Simulation summary

With LDA, we obtain for a neutral vacant titanium site (site 2 of 2) in tetragonal Pb3Ti2SnO9 [P4mm] (calculated in a cell of 30 atoms) (remark: doubtful) a total spin magnetic moment of the cell of 0.000 Bohr magnetons.

Calculations on a neutral Ga vacancy (site 2 of 3) in InGa5N6 [R3] (24-atom cell) with optB88-vdW yield a total spin magnetic moment of the cell of 3 Bohr magnetons and a largest single-site spin moment (m_max) of 0.642 Bohr magnetons.

With r²SCAN, we obtain for chlorine at the sulfur position (site 1 of 3) in rhombohedral ordered CdS0.6Se0.4 [R3m] (Cl doping level: 16.7%) (remark: doubtful) a total spin magnetic moment of the cell of 0.167 Bohr magnetons and a largest single-site spin moment (m_max) of 0.042 Bohr magnetons.

Calculations on lithium at the cobalt position in a sheet of CoCl2 (Li doping level: 14.3%) with PBE+rVV10L+U yield a total spin magnetic moment of the cell of 17 Bohr magnetons and a largest single-site spin moment (m_max) of 2.584 Bohr magnetons.

Calculations on chromium at the tin position in vacancy-ordered double perovskite Cs2SnCl6 [Fm-3m] (sublattice concentration 1/4) with r²SCAN yield a total spin magnetic moment of the cell of 2 Bohr magnetons and a largest single-site spin moment (m_max) of 2.098 Bohr magnetons.

Calculations on rhombohedral In2Sc2Cd2O7N [R3m] (well-separated dopants) with r²SCAN yield a total spin magnetic moment of the cell of 2 Bohr magnetons and a largest single-site spin moment (m_max) of 0.599 Bohr magnetons.

With rev-vdW-DF2, we obtain for the neutral silicon self-interstitial in rhombohedral CrSiTe3 [R-3] (calculated in a cell of 30 atoms) (remark: doubtful: the moment doesn't fit the electron count, so bands are partly filled on this k-mesh) a total spin magnetic moment of the cell of 17.75 Bohr magnetons and a largest single-site spin moment (m_max) of 3.036 Bohr magnetons.

With PBEsol, we obtain for a neutral vacant hafnium site in tetragonal ordered Hf0.5Zr0.5O2 [P-4m2] (calculated in a cell of 24 atoms) a total spin magnetic moment of the cell of 4 Bohr magnetons and a largest single-site spin moment (m_max) of 0.554 Bohr magnetons.

With LDA, we obtain for Cd substituting for In in InAlS3 [R-3] (12.5% Cd) (remark: doubtful) a total spin magnetic moment of the cell of 0.000 Bohr magnetons and a largest single-site spin moment (m_max) of 0.000 Bohr magnetons.

With HSE06, we obtain for scandium at the barium position in cotunnite-type BaH2 (sublattice concentration 1/8) (remark: doubtful) a total spin magnetic moment of the cell of 1 Bohr magnetons.

With LDA, we obtain for a neutral vacant barium site (site 2 of 2) in trigonal Ba3ZrSn2O9 [P-3m1] (calculated in a cell of 45 atoms) (remark: doubtful: the moment doesn't fit the electron count, so bands are partly filled on this k-mesh) a total spin magnetic moment of the cell of 0.585 Bohr magnetons and a largest single-site spin moment (m_max) of 0.024 Bohr magnetons.

Calculations on a neutral vacant lithium site (next to 1 Bi, 10 Li and 3 Sb) in rhombohedral Li6SbBi [R-3m] (in-plane biaxial strain of -0.5%, (0001) orientation (pseudocubic {111}), 32-atom simulation cell) with B3LYP (remark: doubtful) yield a total spin magnetic moment of the cell of 0.248 Bohr magnetons and a largest single-site spin moment (m_max) of 0.048 Bohr magnetons.

With rev-vdW-DF2, we obtain for a neutral vacant sulfur site (site 1 of 2) in trigonal ordered MoSSe0.5Te0.5 [P3m1] (calculated in a cell of 24 atoms) (remark: doubtful) a total spin magnetic moment of the cell of 0.116 Bohr magnetons and a largest single-site spin moment (m_max) of 0.034 Bohr magnetons.

Calculations on a neutral vacant barium site (site 1 of 2) in trigonal BaI2 [P31m] (calculated in a cell of 27 atoms) with PBE yield a total spin magnetic moment of the cell of 1.999 Bohr magnetons and a largest single-site spin moment (m_max) of 0.269 Bohr magnetons.

Calculations on tantalum at the molybdenum position in tetragonal ordered W0.5Mo0.5O3 [P4mm] (sublattice concentration 1/4) with r²SCAN (remark: doubtful) yield a total spin magnetic moment of the cell of 0.109 Bohr magnetons and a largest single-site spin moment (m_max) of 0.009 Bohr magnetons.

Calculations on a neutral In vacancy in InAs [P3m1] (36-atom cell) with PBEsol (remark: doubtful) yield a total spin magnetic moment of the cell of 0.945 Bohr magnetons.